{"compound": "orthorhombic InAl5As6", "space_group": "C222", "method": "PBEsol", "longitudinal speed of sound in a polycrystal [km/s]": 5.381, "transverse speed of sound in a polycrystal [km/s]": 3.004, "elastic Debye temperature [K]": 347.0}
{"compound": "MnPb4", "space_group": "Im-3m", "method": "MACE-MPA-0 (machine-learned potential)", "longitudinal speed of sound in a polycrystal [km/s]": 2.091, "transverse speed of sound in a polycrystal [km/s]": 0.875, "elastic Debye temperature [K]": 94.08}
{"compound": "orthorhombic Hf2MoCN2", "space_group": "Imm2", "method": "PBEsol", "longitudinal speed of sound in a polycrystal [km/s]": 6.258, "transverse speed of sound in a polycrystal [km/s]": 3.522, "elastic Debye temperature [K]": 521.9}
{"compound": "cubic Hf2NbPt", "space_group": "Fm-3m", "method": "MACE-MPA-0 (machine-learned potential)", "longitudinal speed of sound in a polycrystal [km/s]": 4.620, "transverse speed of sound in a polycrystal [km/s]": 2.327, "elastic Debye temperature [K]": 293.4}